the study of adsorption in HSE06+D4 (starting from r²SCAN's structures) run on LuTa2C3 (lutetium tantalum carbide) in Immm, #71, (0 0 1) slab finished: adsorption energy of H by HSE06+D4 = -0.36 eV
the study of adsorption in HSE06+D4 (starting from r²SCAN's structures) run on Sr4TcO6 (strontium technetium oxide) in R-3c, #167, (11-20) slab, slab: large finished: adsorption energy of H by HSE06+D4 = 0.05 eV
the study of adsorption in HSE06+D4 (starting from r²SCAN's structures) run on Pt, (1 1 1) slab finished: adsorption energy of H by HSE06+D4 = -0.71 eV, adsorption energy of CO by HSE06+D4 = -2.27 eV, adsorption energy of H less that of CO by HSE06+D4 = 1.56 eV
the study of adsorption in HSE06+D4 (starting from r²SCAN's structures) run on Co2Si5 (cobalt silicide) in P-3m1, #164, (0001) slab finished: adsorption energy of H by HSE06+D4 = -0.53 eV, adsorption energy of S by HSE06+D4 = -0.38 eV, adsorption energy of H less that of S by HSE06+D4 = -0.15 eV
the study of adsorption in HSE06+D4 (starting from r²SCAN+rVV10's structures) run on V2Se9 (vanadium selenide) in C2/c, #15, (0 1 0) slab finished: adsorption energy of H by HSE06+D4 = 0.93 eV
the study of adsorption in HSE06+D4 (starting from r²SCAN+rVV10's structures) run on AgAlSiTe4 in I-4, #82, (1 0 0) slab, slab: large (remark: at this coverage) finished: adsorption energy of H by HSE06+D4 = -1.05 eV
the study of adsorption in HSE06+D4 (starting from r²SCAN's structures) run on Ni10Ir5OsTe32 (nickel iridium osmium telluride) in C2/m, #12, (0 0 1) slab finished: adsorption energy of H by HSE06+D4 = -0.26 eV, adsorption energy of S by HSE06+D4 = 0.22 eV, adsorption energy of H less that of S by HSE06+D4 = -0.47 eV
the study of adsorption in HSE06+D4 (starting from r²SCAN's structures) run on HfGe (hafnium germanide) in Pnma, #62, (4 1 0) slab finished: adsorption energy of H by HSE06+D4 = -0.38 eV, adsorption energy of N by HSE06+D4 = -0.85 eV, adsorption energy of H less that of N by HSE06+D4 = 0.47 eV
the study of adsorption in HSE06+D4 (starting from r²SCAN+rVV10's structures) run on Cs3VSe4 in Pnma, (001) surface, slab: large finished: adsorption energy of H by HSE06+D4 = 0.00 eV
the study of adsorption in HSE06+D4 (starting from r²SCAN's structures) run on Cu3Te2 (copper telluride) in P2_1/m, #11, (0 0 1) slab finished: adsorption energy of H by HSE06+D4 = 0.67 eV, adsorption energy of CO by HSE06+D4 = -0.46 eV, adsorption energy of H less that of CO by HSE06+D4 = 1.12 eV
the study of adsorption in HSE06+D4 (starting from r²SCAN+rVV10's structures) run on Rb2VSe3 (rubidium vanadium selenide) in C2/m, #12, (1 1 -1) slab, slab: large finished: adsorption energy of H by HSE06+D4 = -0.03 eV
the study of adsorption in HSE06+D4 (starting from r²SCAN's structures) run on HoGa2 in P6/mmm, (10-11) surface finished: adsorption energy of H by HSE06+D4 = -0.59 eV
the study of adsorption in HSE06+D4 (starting from r²SCAN's structures) run on Hf3Au2C2 (hafnium gold carbide) in R-3m, #166, (0001) slab finished: adsorption energy of H by HSE06+D4 = 0.22 eV, adsorption energy of OH by HSE06+D4 = 0.25 eV, adsorption energy of H less that of OH by HSE06+D4 = -0.03 eV
the study of adsorption in HSE06+D4 (starting from r²SCAN's structures) run on β-InGaO3, (1 0 0) slab (remark: at this coverage) finished: adsorption energy of H by HSE06+D4 = 0.83 eV
the study of adsorption in HSE06+D4 (starting from r²SCAN's structures) run on MoAlSi (molybdenum aluminum silicide) in P3_212, #153, (11-21) slab finished: adsorption energy of H by HSE06+D4 = -0.69 eV, adsorption energy of N by HSE06+D4 = -1.16 eV, adsorption energy of H less that of N by HSE06+D4 = 0.48 eV
the study of adsorption in HSE06+D4 (starting from r²SCAN's structures) run on TaMo intermetallic in Pm-3m, #221, (1 1 0) slab finished: adsorption energy of H by HSE06+D4 = -1.16 eV, adsorption energy of N by HSE06+D4 = -2.25 eV, adsorption energy of H less that of N by HSE06+D4 = 1.09 eV
the study of adsorption in HSE06+D4 (starting from r²SCAN's structures) run on KPbBiTeO6 in P21, (100) surface, slab: large (remark: at this coverage) finished: adsorption energy of H by HSE06+D4 = -0.29 eV
the study of adsorption in HSE06+D4 (starting from r²SCAN's structures) run on Co10Ni3Si30 (cobalt nickel silicide) in R-3m, #166, (0001) slab finished: adsorption energy of H by HSE06+D4 = -0.41 eV, adsorption energy of S by HSE06+D4 = -0.30 eV, adsorption energy of H less that of S by HSE06+D4 = -0.11 eV
the study of adsorption in HSE06+D4 (starting from r²SCAN's structures) run on Sc16Hf15WN32 (scandium hafnium tungsten nitride) in R-3m, #166, (10-11) slab (remark: on one of two sides that nearly tie) finished: adsorption energy of H by HSE06+D4 = -0.51 eV
the study of adsorption in HSE06+D4 (starting from r²SCAN's structures) run on Pd4Sb (palladium antimonide) in I4/m, #87, (1 2 1) slab finished: adsorption energy of H by HSE06+D4 = -0.78 eV, adsorption energy of S by HSE06+D4 = -1.41 eV, adsorption energy of H less that of S by HSE06+D4 = 0.62 eV
the study of adsorption in HSE06+D4 (starting from r²SCAN's structures) run on chalcopyrite ZnSiAs2 in I-42d, (110) surface, slab: large finished: adsorption energy of H by HSE06+D4 = -0.07 eV
the study of adsorption in HSE06+D4 (starting from r²SCAN's structures) run on AuHf8C4PBr7 in Cm, #8, (0 0 1) slab finished: adsorption energy of H by HSE06+D4 = -0.03 eV, adsorption energy of OH by HSE06+D4 = 0.59 eV, adsorption energy of H less that of OH by HSE06+D4 = -0.62 eV
the study of adsorption in HSE06+D4 (starting from r²SCAN's structures) run on Ti2Al3 intermetallic in C2/m, #12, (0 0 1) slab finished: adsorption energy of H by HSE06+D4 = -0.32 eV, adsorption energy of N by HSE06+D4 = -1.36 eV, adsorption energy of H less that of N by HSE06+D4 = 1.04 eV
the study of adsorption in HSE06+D4 (starting from r²SCAN's structures) run on Mg4ZnO5 (magnesium zinc oxide) in Cmc2_1, #36, (1 5 0) slab finished: adsorption energy of H by HSE06+D4 = 0.21 eV